Calculated properties

compound & functional & remark & migration barrier of the Cu_Rh–V_Rh complex in the [1-10] direction [eV] & migration barrier of the Cu_Rh–V_Rh complex in the [33-2] direction [eV] & migration activation energy E_m of interstitial(cy) Cu parallel to [1-10] [eV] & migration activation energy E_m of interstitial(cy) Cu parallel to [33-2] [eV] \\
\hline
Cu diffusion along the Σ11 (113)[1-10] symmetric tilt grain boundary in fcc Rh & RPBE & the same calculation in r2SCAN missed its lab check & 0.84 & 1.47 & 1.61 & 1.61 \\